Computed values

formula	space group	system	method	average volume per atom [Å³ per atom]
ordered TiSi0.5Ge0.5	Pmmm, #47	under biaxial strain of +1.5% in the (001) plane	PBE	15.8
Y6TeO12	R-3	-	MACE-MPA-0 (machine-learned potential)	14.0
NiAl5	C2/m, #12	-	PBE	15.0
PdPt2Ni	Pmmm, #47	uniaxial [010] strain of -3.6%	PBE	14.4